First-principles data

We ran PBE0-D3(BJ)/SMD//B3LYP-D4 on the breaking of the germanium-germanium bond in Ge(GeH3)(OH)2-GeH3 (a molecular model of germanium) by the HF2⁻ ion in water (microsolvated by 6 extra waters, 1 mol/L etchant, associative route) (remark: this method missed its lab check) and found that its Gibbs energy of the reactant complex relative to the separated reactants (25 °C) is 11.1 kJ/mol, its Gibbs energy of the first transition state relative to the separated reactants (Ge-F forms and 2 H transfers, 25 °C) is 60.1 kJ/mol, its Gibbs energy of the first intermediate relative to the separated reactants (adduct, 25 °C) is 41.7 kJ/mol, its Gibbs energy of the second transition state relative to the separated reactants (Ge-Ge breaks, 25 °C) is 117.2 kJ/mol, its Gibbs energy of the second intermediate relative to the separated reactants (with the bond broken and a new group on the center, 25 °C) is 107.4 kJ/mol and its Gibbs energy of the product complex relative to the separated reactants (25 °C) is 21.7 kJ/mol.
We ran LC-ωPBE-D3(BJ)/SMD//B3LYP-D4 on the aqueous cleavage of the Sc-O bond of ScF2(H2O)-OSc(OH)2(H2O) (a cluster model of Sc2O3) by F⁻ (3 further explicit waters, etchant at 1 mol/L, a path on which the metal first binds the new group) (remark: this method missed its lab check; includes the metal's uptake of water; the metal may hold too few waters; forms with a further bridge, which can be much lower, were left out) and found that its Gibbs energy of the reactant complex relative to the separated reactants (25 °C) is -56.0 kJ/mol, its Gibbs energy of the first intermediate relative to the separated reactants (with the bond whole and a new group other than water on the metal, 25 °C) is -85.2 kJ/mol, its Gibbs energy of the second transition state relative to the separated reactants (2 H transfers, 25 °C) is -42.6 kJ/mol, its Gibbs energy of the second intermediate relative to the separated reactants (with the bond whole and a new group other than water on the metal, 25 °C) is -47.5 kJ/mol and its Gibbs energy of the third transition state relative to the separated reactants (Sc-O breaks, 25 °C) is -37.4 kJ/mol.
When silicon nitride Si-N scission by OH⁻ with N(CH3)4⁺ (aqueous, cluster model Si(NH2)F2-N(SiH3)2) (explicit solvation by 3 extra waters, 1 molar etchant in preassociated form, associative channel) is calculated with ωB97M-V/SMD//B3LYP-D4 (remark: this method missed its lab check), the Gibbs energy of the reactant complex relative to the separated reactants (25 °C) is 24.9 kJ/mol, the Gibbs energy of the first transition state relative to the separated reactants (Si-O forms and H transfer, 25 °C) is 39.0 kJ/mol, the Gibbs energy of the first intermediate relative to the separated reactants (adduct, 25 °C) is -57.4 kJ/mol, the Gibbs energy of the second transition state relative to the separated reactants (Si-O forms and 2 H transfers, 25 °C) is 7.7 kJ/mol, the Gibbs energy of the second intermediate relative to the separated reactants (adduct, 25 °C) is -58.6 kJ/mol and the Gibbs energy of the third intermediate relative to the separated reactants (adduct, 25 °C) is -5.0 kJ/mol.
When the aqueous In(OH)2(H2O)-OIn(OH)2(H2O) + H2PO4⁻ reaction (In–O cleavage, In2O3 cluster model) (3 additional explicit water molecules, 1 M etchant, pathway in which the metal first binds the incoming group) is calculated with PBE0-D3(BJ)/SMD//B3LYP-D4 (remark: this method missed its lab check; includes the metal's uptake of water; the metal may hold too few waters; forms with a further bridge, which can be much lower, were left out), the Gibbs energy of the reactant complex relative to the separated reactants (25 °C) is -59.1 kJ/mol, the Gibbs energy of the first transition state relative to the separated reactants (In-O forms and H transfer, 25 °C) is -40.6 kJ/mol, the Gibbs energy of the intermediate relative to the separated reactants (with the bond whole and a new group other than water on the metal, 25 °C) is -88.2 kJ/mol and the Gibbs energy of the second transition state relative to the separated reactants (In-O breaks, 25 °C) is -49.1 kJ/mol.
We ran ωB97M-V/C-PCM//B3LYP-D4 on aqueous-phase Zn–O bond scission by H3PO4 in the Zn(OH)(H2O)2–OZn(OH)(H2O)2 cluster model of In-, Ga-, Zn- or Sn-based oxides (IGZO, ITO, etc.) (3 additional explicit water molecules, 1 M etchant, pathway in which the metal first binds the incoming group) (remark: this method missed its lab check; includes the metal's uptake of water; the metal may hold too few waters; forms with a further bridge, which can be much lower, were left out) and found that its Gibbs energy of the reactant complex relative to the separated reactants (25 °C) is -72.4 kJ/mol, its Gibbs energy of the first transition state relative to the separated reactants (Zn-O forms, 25 °C) is -67.7 kJ/mol, its Gibbs energy of the second transition state relative to the separated reactants (Zn-O breaks, 25 °C) is -61.1 kJ/mol and its Gibbs energy of the product complex relative to the separated reactants (25 °C) is -76.9 kJ/mol.
We ran r²SCAN-D4/SMD//B3LYP-D4 on aqueous etching of the Ge-Ge bond of a corner GeH-Ge on a ten-atom germanium cage capped with H (a cluster model of a (111) germanium face) by HF2⁻ (direct reaction in 1 M etchant without forming an adduct, 3 extra explicit solvent waters) (remark: this method missed its lab check) and found that its Gibbs energy of the reactant complex relative to the separated reactants (25 °C) is 23.4 kJ/mol, its Gibbs energy of the intermediate relative to the separated reactants (with the bond broken and a new group on the center, 25 °C) is 137.8 kJ/mol, its Gibbs energy of the second transition state relative to the separated reactants (H transfer, 25 °C) is 136.5 kJ/mol and its Gibbs energy of the product complex relative to the separated reactants (25 °C) is 58.5 kJ/mol.
We ran ωB97M-V/C-PCM//B3LYP-D4 on the aqueous cleavage of the Si-N bond of Si(NH2)2(OH)-NHSiH3 (a cluster model of silicon nitride) by water (1 further explicit water, in pure water, associative path) (remark: this method missed its lab check) and found that its Gibbs energy of the reactant complex relative to the separated reactants (25 °C) is 11.5 kJ/mol, its Gibbs energy of the first transition state relative to the separated reactants (Si-O forms and 2 H transfers, 25 °C) is 80.7 kJ/mol, its Gibbs energy of the first intermediate relative to the separated reactants (adduct, 25 °C) is 0.0 kJ/mol, its Gibbs energy of the second intermediate relative to the separated reactants (adduct, 25 °C) is 58.8 kJ/mol, its Gibbs energy of the third intermediate relative to the separated reactants (adduct, 25 °C) is 45.8 kJ/mol and its Gibbs energy of the fourth transition state relative to the separated reactants (Si-N breaks, 25 °C) is 50.6 kJ/mol.
When neutral aqueous hydrolysis of GeH2(SiH3)–SiH3 (a cluster mimicking SiGe) at the Ge–Si bond (model with 6 extra explicit waters, reacting directly in pure water without forming an adduct) is calculated with r²SCAN-D4/SMD//B3LYP-D4 (remark: this method missed its lab check), the Gibbs energy of the reactant complex relative to the separated reactants (25 °C) is 20.7 kJ/mol, the Gibbs energy of the intermediate relative to the separated reactants (with the bond broken and a new group on the center, 25 °C) is 175.0 kJ/mol and the Gibbs energy of the product complex relative to the separated reactants (25 °C) is 32.7 kJ/mol.
When aqueous-phase acidic hydrolysis of the silicon–nitrogen bond by H3O⁺ in silicon nitride modeled as the Si(OH)3-NHSi(NH2)3 cluster (microsolvated by 3 extra waters, 1 mol/L etchant, associative route) is calculated with r²SCAN-D4/SMD//B3LYP-D4 (remark: this method missed its lab check), the Gibbs energy of the reactant complex relative to the separated reactants (25 °C) is -28.6 kJ/mol, the Gibbs energy of the first transition state relative to the separated reactants (Si-O forms, 25 °C) is 26.7 kJ/mol, the Gibbs energy of the first intermediate relative to the separated reactants (adduct, 25 °C) is 8.9 kJ/mol, the Gibbs energy of the second transition state relative to the separated reactants (H transfer, 25 °C) is 10.4 kJ/mol, the Gibbs energy of the second intermediate relative to the separated reactants (adduct, 25 °C) is -10.3 kJ/mol and the Gibbs energy of the third transition state relative to the separated reactants (Si-N breaks, 25 °C) is -4.6 kJ/mol.
When the reaction of HF and H3O⁺ with GeH(GeH3)2-GeH3 in water breaking the Ge-Ge bond (cluster model of Ge) (+3 explicit H2O, [etchant] = 1 mol/L, preassociated, dissociative) is calculated with PBE0-D3(BJ)/SMD//B3LYP-D4 (remark: this method missed its lab check; a structure keeps a stray imaginary mode), the Gibbs energy of the reactant complex relative to the separated reactants (25 °C) is 25.6 kJ/mol.
When the aqueous cleavage of the Ga-O bond of Ga(OH)2(H2O)-OSn(OH)3 (a cluster model of an oxide of In, Ga, Zn or Sn, such as IGZO or ITO) by water (extra explicit H2O: 3, medium: pure water, reaction: hydrolysis) is calculated with ωB97M-V/SMD//B3LYP-D4 (remark: this method missed its lab check; includes the metal's uptake of water; the metal may hold too few waters; forms with a further bridge, which can be much lower, were left out), the Gibbs energy of the reactant complex relative to the separated reactants (25 °C) is -72.4 kJ/mol, the Gibbs energy of the transition state relative to the separated reactants (Ga-O breaks, 25 °C) is -39.0 kJ/mol and the Gibbs energy of the product complex relative to the separated reactants (25 °C) is -54.5 kJ/mol.
When the aqueous cleavage of the Ge-Ge bond of GeH2(GeH3)-GeH3 (a cluster model of germanium) by HF (no further explicit waters, etchant at 1 mol/L, direct path with no adduct) is calculated with ωB97M-V/C-PCM//B3LYP-D4 (remark: this method missed its lab check), the Gibbs energy of the reactant complex relative to the separated reactants (25 °C) is 29.7 kJ/mol, the Gibbs energy of the transition state relative to the separated reactants (Ge-F forms, Ge-Ge breaks and H transfer, 25 °C) is 213.7 kJ/mol and the Gibbs energy of the product complex relative to the separated reactants (25 °C) is 7.4 kJ/mol.
We ran LC-ωPBE-D3(BJ)/SMD//B3LYP-D4 on aqueous-phase oxidation of the Ge-Ge bond of GeH(OH)2-GeH3 (Ge cluster model) by H2O2 + HF (3 extra waters included explicitly, relative to the preassociated etchant at 1 M, multistep oxidation path) (remark: this method missed its lab check) and found that its Gibbs energy of the reactant complex relative to the separated reactants (25 °C) is 20.2 kJ/mol, its Gibbs energy of the first transition state relative to the separated reactants (Ge-O forms and H transfer, 25 °C) is 115.2 kJ/mol, its Gibbs energy of the first intermediate relative to the separated reactants (adduct, 25 °C) is 45.3 kJ/mol, its Gibbs energy of the second transition state relative to the separated reactants (Ge-F forms, 25 °C) is 100.1 kJ/mol, its Gibbs energy of the second intermediate relative to the separated reactants (adduct, 25 °C) is 85.6 kJ/mol and its Gibbs energy of the third transition state relative to the separated reactants (Ge-O forms, Ge-Ge breaks, O-O breaks and 2 H transfers, 25 °C) is 146.6 kJ/mol.
We ran PBE0-D3(BJ)/SMD//B3LYP-D4 on the aqueous cleavage of the Si-Cl bond of Si(SiH3)3-Cl (a cluster model of silicon after a halogen's etch) by acid hydrolysis with H3O⁺ (6 further explicit waters, etchant at 1 mol/L, direct path with no adduct) (remark: this method missed its lab check; probably too high, as the hydronium must stay beside the bond) and found that its Gibbs energy of the reactant complex relative to the separated reactants (25 °C) is 34.2 kJ/mol, its Gibbs energy of the transition state relative to the separated reactants (Si-O forms, Si-Cl breaks and H transfer, 25 °C) is 49.5 kJ/mol and its Gibbs energy of the product complex relative to the separated reactants (25 °C) is 23.0 kJ/mol.
When the aqueous Si(OSiH3)3-OSiH3 + H2PO4⁻ reaction (Si–O cleavage, SiO2 cluster model) (microsolvated by 3 extra waters, 1 mol/L etchant, associative route) is calculated with ωB97M-V/C-PCM//B3LYP-D4 (remark: this method missed its lab check), the Gibbs energy of the reactant complex relative to the separated reactants (25 °C) is 34.7 kJ/mol, the Gibbs energy of the first transition state relative to the separated reactants (Si-O forms, 25 °C) is 53.3 kJ/mol, the Gibbs energy of the intermediate relative to the separated reactants (adduct, 25 °C) is 28.1 kJ/mol, the Gibbs energy of the second transition state relative to the separated reactants (Si-O breaks and H transfer, 25 °C) is 63.0 kJ/mol and the Gibbs energy of the product complex relative to the separated reactants (25 °C) is 20.5 kJ/mol.
When the aqueous SiH(OH)2-SiH3 + H2O reaction assisted by NH3 (Si–Si cleavage in a cluster model of silicon) (microsolvated by 3 extra waters, 1 mol/L etchant, associative route) is calculated with LC-ωPBE-D3(BJ)/SMD//B3LYP-D4 (remark: this method missed its lab check), the Gibbs energy of the reactant complex relative to the separated reactants (25 °C) is 12.5 kJ/mol, the Gibbs energy of the first intermediate relative to the separated reactants (adduct, 25 °C) is 55.4 kJ/mol, the Gibbs energy of the second intermediate relative to the separated reactants (adduct, 25 °C) is 44.8 kJ/mol, the Gibbs energy of the third transition state relative to the separated reactants (Si-Si breaks, 25 °C) is 64.0 kJ/mol, the Gibbs energy of the third intermediate relative to the separated reactants (with the bond broken and a new group on the center, 25 °C) is 32.7 kJ/mol and the Gibbs energy of the fourth transition state relative to the separated reactants (H transfer, 25 °C) is 33.2 kJ/mol.
When the aqueous cleavage of the Si-C bond of SiF3-CH2SiH3 (a cluster model of SiC or SiCO) by water (helped by NH3) (3 further explicit waters, etchant at 1 mol/L, associative path) is calculated with ωB97M-V/SMD//B3LYP-D4 (remark: this method missed its lab check), the Gibbs energy of the reactant complex relative to the separated reactants (25 °C) is 31.2 kJ/mol, the Gibbs energy of the first transition state relative to the separated reactants (Si-O forms and H transfer, 25 °C) is 32.1 kJ/mol, the Gibbs energy of the intermediate relative to the separated reactants (adduct, 25 °C) is -17.9 kJ/mol, the Gibbs energy of the second transition state relative to the separated reactants (Si-O forms, Si-C breaks and H transfer, 25 °C) is 117.2 kJ/mol and the Gibbs energy of the product complex relative to the separated reactants (25 °C) is -113.8 kJ/mol.
When the reaction of the F⁻ anion with Si(OH)2F–OSiH3 (model compound for SiO2) that cleaves the Si–O linkage in water (microsolvated by 2 extra waters, 1 mol/L etchant, associative route) is calculated with LC-ωPBE-D3(BJ)/SMD//B3LYP-D4 (remark: this method missed its lab check), the Gibbs energy of the reactant complex relative to the separated reactants (25 °C) is -0.1 kJ/mol, the Gibbs energy of the first transition state relative to the separated reactants (Si-F forms, 25 °C) is 11.9 kJ/mol, the Gibbs energy of the intermediate relative to the separated reactants (adduct, 25 °C) is -6.6 kJ/mol, the Gibbs energy of the second transition state relative to the separated reactants (Si-O breaks, 25 °C) is 50.1 kJ/mol and the Gibbs energy of the product complex relative to the separated reactants (25 °C) is 4.4 kJ/mol.
When Si–N bond cleavage by aqueous H2PO4⁻ in the silicon nitride cluster model Si(NH2)F2-N(SiH3)2 (microsolvated by 3 extra waters, 1 mol/L etchant, associative route) is calculated with r²SCAN-D4/SMD//B3LYP-D4 (remark: this method missed its lab check), the Gibbs energy of the reactant complex relative to the separated reactants (25 °C) is 18.9 kJ/mol, the Gibbs energy of the first intermediate relative to the separated reactants (adduct, 25 °C) is -7.5 kJ/mol, the Gibbs energy of the second transition state relative to the separated reactants (2 H transfers, 25 °C) is -7.9 kJ/mol, the Gibbs energy of the second intermediate relative to the separated reactants (adduct, 25 °C) is -32.7 kJ/mol, the Gibbs energy of the third transition state relative to the separated reactants (Si-O forms, 25 °C) is -10.5 kJ/mol and the Gibbs energy of the third intermediate relative to the separated reactants (adduct, 25 °C) is -34.2 kJ/mol.
We ran ωB97M-V/SMD//B3LYP-D4 on acid-assisted Si–H hydrolysis of SiH3-H in water (acid: H3O⁺) (direct reaction in 1 M etchant without forming an adduct, 3 extra explicit solvent waters) (remark: this method missed its lab check; probably too high, as the hydronium must stay beside the bond) and found that its Gibbs energy of the reactant complex relative to the separated reactants (25 °C) is 30.0 kJ/mol, its Gibbs energy of the transition state relative to the separated reactants (Si-O forms, Si-H breaks and 3 H transfers, 25 °C) is 130.9 kJ/mol and its Gibbs energy of the product complex relative to the separated reactants (25 °C) is -14.3 kJ/mol.
When acid hydrolysis of the Si–N bond of Si(NH2)2-NH in the Si(NH2)2NH(SiH2NH)3 ring (silicon nitride cluster model) with H3O⁺ in aqueous solution (microsolvated by 3 extra waters, 1 mol/L etchant, associative route) is calculated with r²SCAN-D4/SMD//B3LYP-D4 (remark: this method missed its lab check), the Gibbs energy of the reactant complex relative to the separated reactants (25 °C) is -18.7 kJ/mol, the Gibbs energy of the first transition state relative to the separated reactants (Si-O forms, 25 °C) is 4.3 kJ/mol, the Gibbs energy of the first intermediate relative to the separated reactants (adduct, 25 °C) is -14.1 kJ/mol, the Gibbs energy of the second transition state relative to the separated reactants (H transfer, 25 °C) is -18.0 kJ/mol, the Gibbs energy of the second intermediate relative to the separated reactants (adduct, 25 °C) is -13.9 kJ/mol and the Gibbs energy of the third transition state relative to the separated reactants (2 H transfers, 25 °C) is -2.1 kJ/mol.
When Si–O scission (cluster: Si(CH3)2(OH)-OSiH3, model for: low-k OSG, etchant: aq. H2PO4⁻) (microsolvated by 3 extra waters, 1 mol/L etchant, associative route) is calculated with ωB97M-V/SMD//B3LYP-D4 (remark: this method missed its lab check), the Gibbs energy of the reactant complex relative to the separated reactants (25 °C) is 12.4 kJ/mol, the Gibbs energy of the first intermediate relative to the separated reactants (adduct, 25 °C) is 92.4 kJ/mol, the Gibbs energy of the second transition state relative to the separated reactants (H transfer, 25 °C) is 98.8 kJ/mol, the Gibbs energy of the second intermediate relative to the separated reactants (adduct, 25 °C) is 68.6 kJ/mol, the Gibbs energy of the third transition state relative to the separated reactants (Si-O breaks, 25 °C) is 96.5 kJ/mol and the Gibbs energy of the product complex relative to the separated reactants (25 °C) is 20.6 kJ/mol.
We ran PBE0-D3(BJ)/SMD//B3LYP-D4 on the aqueous cleavage of the Si-O bond of Si(OSi(OH)3)2(OH)-OSi(OH)3 (a cluster model of SiO2) by H3PO4 (3 further explicit waters, etchant at 1 mol/L, associative path) (remark: this method missed its lab check) and found that its Gibbs energy of the reactant complex relative to the separated reactants (25 °C) is -10.0 kJ/mol, its Gibbs energy of the first transition state relative to the separated reactants (Si-O forms, 25 °C) is 65.6 kJ/mol, its Gibbs energy of the first intermediate relative to the separated reactants (adduct, 25 °C) is 58.1 kJ/mol, its Gibbs energy of the second transition state relative to the separated reactants (H transfer, 25 °C) is 59.8 kJ/mol, its Gibbs energy of the second intermediate relative to the separated reactants (adduct, 25 °C) is 56.0 kJ/mol and its Gibbs energy of the third transition state relative to the separated reactants (Si-O breaks, 25 °C) is 58.6 kJ/mol.
We ran PBE0-D3(BJ)/SMD//B3LYP-D4 on the GeH2(SiH3)-H cluster modelling SiGe, with its Ge-H bond oxidized by H2O2 + NH3 in aqueous solution (one-step oxidation by 1 molar preassociated etchant with 3 added explicit waters) (remark: this method missed its lab check) and found that its Gibbs energy of the reactant complex relative to the separated reactants (25 °C) is 26.4 kJ/mol, its Gibbs energy of the transition state relative to the separated reactants (Ge-O forms, H-O forms, Ge-H breaks, O-O breaks and H transfer, 25 °C) is 132.9 kJ/mol and its Gibbs energy of the product complex relative to the separated reactants (25 °C) is -329.0 kJ/mol.